Simulation summary

We ran DFT (PBEsol) on monoclinic LiCu3O2 (space group P2) and found that its incompressibility is 90 GPa. We ran DFT (PBEsol) on orthorhombic Ti4AgAl3 (space group Pmmm) and found that its incompressibility is 123 GPa. When tetragonal AgCuZnGeTe4 (space group I-4) is calculated with HSE06 hybrid DFT, the incompressibility is 47 GPa. When orthorhombic ReTiMo2Te8 (space group Pmm2) is calculated with rVV10, the incompressibility is 39 GPa. We ran SevenNet-l3i5 (machine-learned potential) on tetragonal Mo4Cr (space group I4/m) and found that its incompressibility is 235 GPa. We ran rVV10 on laitakarite (Bi4Se2S) and found that its incompressibility is 39 GPa. When cubic FeGaSn (space group F-43m) is calculated with HSEsol (remark: not the ground state; doubtful), the incompressibility is 124 GPa. When orthorhombic PbSi3CGe3 (space group Pmm2) is calculated with PET-MAD-S 1.6 (machine-learned potential), the incompressibility is 82 GPa. When Na2In2S3Se (space group C2) is calculated with DFT (PBEsol), the incompressibility is 27 GPa. When tetragonal HfRu2Si2 (space group I4/mmm) is calculated with DFT (PBEsol), the incompressibility is 210 GPa. When tetragonal BeHg4Se5 (space group I-4) is calculated with vdW-DF2, the incompressibility is 38 GPa. When orthorhombic Pt3Mg (space group Cmmm) is calculated with DFT (PBEsol), the incompressibility is 215 GPa.